Computed values

formula, system, functional, remark, reaction energy (to the adsorbed products) [eV], reaction energy (to the separated products) [eV], desorption energy of the gaseous product [eV]
amorphous Al2O3 with 7.2 OH/nm², "reaction C10H23OSi* + H* → C10H24OSi at a full inhibitor layer of (dimethylamino)dimethyl(octyl)silane (bound by SiMe2(nOct)(NMe2) + H* → SiC10H23* + C2H7N; 2.7 per nm²), supercell area of 1.11 nm²", HSE06-D3(BJ)//r2SCAN+rVV10, r2SCAN+rVV10 missed its lab check on layers' densities and losses; one patch of a glass that a learned potential made; the slab has a lower form, 0.27, 2.07, 1.80